Simulation summary

Ru(hfac)2(CO)2 adsorbed on Ru(0001) precovered with 5.0 H per nm², 1.59 nm² cell, hfac: hexafluoroacetylacetonate | rev-vdW-DF2 (remark: this method missed its lab check on clean surfaces; the search may have missed a lower arrangement of the layer) | adsorption energy ΔE_ads (exothermic negative): -3.08 eV | ΔE_ads relative to the clean surface (positive = weaker adsorption): 0.26 eV